We ran PET-OMat-S (machine-learned potential) on a (010)-oriented surface of orthorhombic VW2CN2 (Amm2) (4.3 Å film) and found that its surface energy σ is 2.70 J/m².